Computed values

We ran DFT-r2SCAN on MgZn2WO6 in R3 and found that its closest W–O contact distance is 1.86 Å, its closest Zn–O contact distance is 1.91 Å and its closest Mg–O contact distance is 2.04 Å. When Mg4Rh5Ge in P4/mmm is calculated with DFT-r2SCAN, the ratio of absorption cross-section to particle volume for a small sphere suspended in water at wavelengths of 400 to 700 nm is 23 μm²/μm³ and the ratio of absorption cross-section to particle volume for a small sphere suspended in water at wavelengths of 700 to 1350 nm is 6.5 μm²/μm³. When LaAu8Al2 in P-1 is calculated with DFT-r2SCAN, the average Bader charge of La is 1.73 e, the average Bader charge of Au is -0.70 e and the average Bader charge of Al is 1.93 e. We ran DFT-r2SCAN on CaLaPt2 in Amm2 and found that its partial DOS of Ca 3d states at EF per eV and Ca atom is 0.28, its partial DOS of La 5d states at EF per eV and La atom is 0.72, its partial DOS of La 4f states at EF per eV and La atom is 0.069 and its partial DOS of Pt 5d states at EF per eV and Pt atom is 0.11. When Mg3FeAl8Si10O36 in C2 is calculated with r2SCAN+U, the band gap pressure coefficient is -0.4 meV/GPa, the theoretical volumetric deformation potential of the energy gap is 0.06 eV, the theoretical direct-gap volume deformation potential aV is 0.04 eV, the volume scaling exponent of the magnetic moment is -0.03 and the bulk modulus is 133 GPa. When La4Ag3Zn in Pmm2 is calculated with DFT-r2SCAN, the net spin moment is 0.13 μ_B/atom. When SrCoNiGe2 in I-4m2 is calculated with DFT-r2SCAN, the n(Co 3d) per atom summed over filled states is 7.9, the occupied Co 3d band centre relative to EF is -2.17 eV, the n(Ni 3d) per atom summed over filled states is 8.9, the occupied Ni 3d band centre relative to EF is -2.10 eV, the n(Ge 4s) per atom summed over filled states is 1.6 and the occupied Ge 4s band centre relative to EF is -8.91 eV. We ran DFT-r2SCAN on LaAgSi in Immm and found that its average Bader charge of La is 1.57 e, its average Bader charge of Ag is -0.73 e and its average Bader charge of Si is -0.84 e. When K2BeO2 in P2_1/c is calculated with DFT-r2SCAN, the C11 is 73.0 GPa, the C12 is 38.1 GPa, the C13 is 24.0 GPa, the C22 is 50.3 GPa, the C23 is 31.7 GPa and the C33 is 58.4 GPa. When Fe3Pd4Au in Pmma is calculated with DFT-r2SCAN, the n(Fe 3d) per atom summed over filled states is 6.5, the occupied Fe 3d band centre relative to EF is -3.49 eV, the n(Pd 4d) per atom summed over filled states is 9.4, the occupied Pd 4d band centre relative to EF is -3.23 eV, the n(Au 5d) per atom summed over filled states is 9.7 and the occupied Au 5d band centre relative to EF is -4.91 eV. When SnTaSe2 in P6_3/mmc is calculated with DFT-r2SCAN, the closest Ta–Se contact distance is 2.59 Å and the closest Sn–Se contact distance is 2.95 Å. We ran r2SCAN+rVV10 on BaHgSe2 in Pmc21 and found that its VB1–VB2 splitting is 0.01 eV. When Ba2CaRe2N6 in C2/m is calculated with r2SCAN shifted to the HSE06 gap, the principal index of refraction at λ = 589 nm with vibration direction 15° from c is 2.21, the b-axis refractive index at 589 nm is 2.51 and the refractive index for 589 nm light polarised at an angle of 17° to the a-axis is 2.53. When Ca4Nb2O9 in P1 is calculated with DFT-r2SCAN, the electron band mass is 2.00 m₀. When KNpSnCl6 in P-31c is calculated with DFT-HSE06, the theoretical band gap is 3.76 eV. When Zr2PdBe2 in P4/mbm is calculated with DFT-r2SCAN, the Vzz(Zr) is -8.96 ×10²¹ V/m², the (Vxx − Vyy)/Vzz at the Zr site is 0.83, the magnitude of CQ(Zr) is 38.1 MHz, the highest Zr NQR frequency is 10.4 MHz, the Vzz(Pd) is 13.9 ×10²¹ V/m² and the (Vxx − Vyy)/Vzz at the Pd site is 0.00. We ran DFT-r2SCAN on Sc2CoPt in P4/mmm and found that its real relative permittivity (n² − k²) at 633 nm is -0.35 and its absorptive part ε2 of the complex permittivity for 633 nm light is 12. When HfMnGe2 in Pbam is calculated with DFT-r2SCAN, the net spin moment is 0.00 μ_B/atom. We ran DFT-r2SCAN on Ca3Pd4Al2 in C2/m and found that its heat of formation is -0.78 eV atom⁻¹. We ran DFT-r2SCAN on La6CrSn2S14 in P1 and found that its n(La 5d) per atom summed over filled states is 1.7, its n(La 4f) per atom summed over filled states is 0.2, its band center ε_4f − E_VBM of occupied La states is -2.73 eV, its n(Cr 3d) per atom summed over filled states is 4.7, its band center ε_3d − E_VBM of occupied Cr states is -1.98 eV and its n(Sn 5s) per atom summed over filled states is 1.1. We ran DFT-r2SCAN on K3Cd2ZnF9 in P-3m1 and found that its average Bader volume per K atom is 20.0 Å³, its average Bader volume per Cd atom is 13.5 Å³, its average Bader volume per Zn atom is 8.3 Å³ and its average Bader volume per F atom is 15.3 Å³. We ran DFT-r2SCAN on SrRuIn4 in Cmcm and found that its volume is 24.5 Å^3/atom. When C15H20O2 in Cc is calculated with r2SCAN+rVV10, the effective mass of holes in a direction inclined at 6° to [101] is 6.7 m₀ and the hole eff. mass (b direction) is 11 m₀. We ran r2SCAN+rVV10 shifted to the HSE06 gap on Cs3HgCl5 in Pnma and found that its RI (long-wavelength limit) is 1.70, its high-frequency relative permittivity is 2.90, its refractive index at 589 nm is 1.73, its Δn(λ → ∞) is 0.041, its Δn(589 nm) is 0.045 and its νd is 32.